ScNi3Zn9 (#12) | DFT (r2SCAN) | Sc-site V_zz: 1.65 ×10²¹ V/m² | asymmetry parameter η of the Sc EFG tensor: 0.65 | magnitude of the Sc quadrupole coupling constant: 8.80 MHz | highest-frequency Sc NQR line: 1.80 MHz
Zr2WRu5B2 (#127) | DFT (r2SCAN) | B-site V_zz: 0.02 ×10²¹ V/m²
Y3Mg3PtGe2 (#189) | DFT (r2SCAN) | Ge-site V_zz: -4.32 ×10²¹ V/m² | asymmetry parameter η of the Ge EFG tensor: 0.00 | magnitude of the Ge quadrupole coupling constant: 20.5 MHz | highest-frequency Ge NQR line: 3.41 MHz
C3H4CuN3S (P21/c) | r²SCAN+rVV10 | Cu-site V_zz: -3.83 ×10²¹ V/m² | asymmetry parameter η of the Cu EFG tensor: 0.97 | magnitude of the Cu quadrupole coupling constant: 20.4 MHz | highest-frequency Cu NQR line: 11.7 MHz | S-site V_zz: 21.3 ×10²¹ V/m² | asymmetry parameter η of the S EFG tensor: 0.24